Simulation summary

formula	case	method	remark	isotropic ¹⁷O hyperfine coupling [MHz]	principal ¹⁷O hyperfine value (smallest in size) [MHz]	principal ¹⁷O hyperfine value (middle in size) [MHz]	principal ¹⁷O hyperfine value (largest in size) [MHz]
InGaZnO4 in the amorphous phase	O atom (neighbours Zn at 2.09 Å (which has 4 O), In at 2.10 Å (4 O), In at 2.29 Å (6 O), In at 2.34 Å (6 O); H at 2.17 Å; 2.17 Å from the defect) at interstitial H (charge 0; as H on metal; nearest metals Zn at 1.7 Å, In at 2.1 Å, In at 2.7 Å, In at 3.1 Å and Ga at 3.3 Å)	HSE06 on r2SCAN geometries	a learned potential made the glass; the structure isn't a minimum in HSE06; this form is never the stable one in HSE06	-54.0	-20.0	-21.0	-122
non-crystalline In-Ga oxide of metal composition In:Ga = 1:5	O atom (neighbours Ga at 1.86 Å (which has 3 O), Ga at 1.90 Å (4 O), Ga at 1.92 Å (4 O); 2.14 Å from the defect) at an O vacancy (charge +1; the missing O was bonded to 1 In and 2 Ga; nearest metals Ga at 1.7 Å, In at 1.9 Å, Ga at 2.3 Å, Ga at 3.2 Å and Ga at 3.4 Å)	HSE06 on r2SCAN geometries	not checked against measurements; a learned potential made the glass; this form is never the stable one in HSE06	-69.1	-57.3	-57.9	-92.1